First-principles data

diamond-cubic germanium (Fd$\bar{3}$m), As-vacancy complex, at the measured lattice, charge -1 by r2SCAN meta-GGA (remark: the ground state's spin is unsure) → Bader atomic charge at a single Ge site (distance to defect centre: 2.6 Å) 0.04 e, q$_{Bader}$(Ge) averaged over 2 atoms 2.7 Å from the defect center 0.08 e, q$_{Bader}$(Ge) averaged over 3 atoms 3.1 Å from the defect center 0.09 e, q$_{Bader}$(Ge) averaged over 2 atoms 3.9 Å from the defect center 0.01 e, q$_{Bader}$(Ge) averaged over 6 atoms 4.1 Å from the defect center -0.02 e, q$_{Bader}$(Ge) averaged over 2 atoms 4.9 Å from the defect center -0.03 e
Ge atom inserted into amorphous SiBCN containing 8% H, charge 0, mean over cells by r2SCAN meta-GGA (remark: the glass is a bond-switching model) → Bader charge of Ge at the migration saddle point 0.92 e, total spin magnetic moment at the top of the migration barrier 0.0 Bohr magnetons, d$_{min}$(Ge–X), X = any atom, migration saddle point 2.10 Å, elastic strain energy of the glass network at the migration transition state 1.22 eV
HfC (Fm-3m), Ge on Hf's site by r2SCAN meta-GGA → q$_{Bader}$(Ge) 1.39 e, Ge magnetic moment 0 Bohr magnetons, relaxation volume ΔV$_{rel}$ -2.7 Å³, shortest Ge-C interatomic distance 2.29 Å
(100) surface of Si$_{0.5}$Ge$_{0.5}$ with each dimer capped by OH at silicon and H at germanium, the groups alternating sides along the row, surface Ge atom (bonded to H and 2 Ge, and to Cl of the adsorbate; 1.6 Å below the adsorbate-free surface's top heavy atom) beside reacted Cl2 (split into Cl (on Ge) and Cl (on Si)), coverage 0.82 per nm² by r2SCAN on r2SCAN+rVV10 geometries (remark: one random arrangement of the alloy; other products may be lower) → ground-state q$_{Bader}$(Ge) 0.75 e, net Bader charge of the core-ionized germanium atom, core-hole charge included 0.58 e